First-principles data

Calculations on the reaction N-H* + AlMe2(OiPr) → N-AlMe(OiPr)* + CH4 (first ligand exchange) on Si(100)-(2×1), with one NH2 and one H on each dimer, and every NH2 on the same side of the row (1.18 nm² cell) with HSE06-D3(BJ)//r²SCAN+rVV10 (remark: not checked against measurements) yield an energy of adsorption of the unreacted species (exothermic taken as negative) of -1.65 eV, an energy of the separated products relative to the separated reactants of -1.41 eV, an E(separated products) − E(separated reactants) at the best site found of -2.25 eV, an energy of the adsorbed products relative to the separated reactants, prior to desorption of -1.64 eV and an E_des of the gas-phase product of 0.22 eV.